Q: What does DFT (r2SCAN) give for NiLi₄ (I4/mmm, No. 139) (remark: doubtful: it includes the strain energy of another functional's geometry)?
A: The formation enthalpy is 0.09 eV atom⁻¹.

Q: What does DFT (r2SCAN) give for La2Lu2SiGeO (I4mm) (1 + 1 superlattice)?
A: The N(E) within ~0.4 eV of EF is 0.691 states/eV per atom.

Task: estimate the hybrid DFT (HSE06) result for Pt₂Ni₂Ti (P2/m, No. 10) (1:1 superlattice) (remark: doubtful).
Answer: cell volume per atom 14.1 Å^3/atom

Task: estimate the DFT (LDA) result for a two-dimensional structure of ordered InSe₀.₅S₀.₅ (remark: doubtful).
Answer: IP 6.29 eV

Q: What does SevenNet-0 (machine-learned potential) give for ordered PbSe₀.₅S₀.₅ (P-3m1, No. 164) (3:3 superlattice)?
A: The cell volume per atom is 28.6 Å^3/atom.

Task: estimate the DFT-PBEsol result for ordered Mg₀.₅Zn₀.₅O (P4/mmm, No. 123) (3:3 superlattice).
Answer: cell volume per atom 9.5 Å^3/atom

Q: What does DFT-PBEsol give for Mo2B3 (Cmcm)?
A: The formation enthalpy is -0.45 eV atom⁻¹.

Q: What does BEEF-vdW give for LaScAg2Cd2P4 (P3m1) (1 + 1 superlattice)?
A: The formation enthalpy is -0.58 eV atom⁻¹.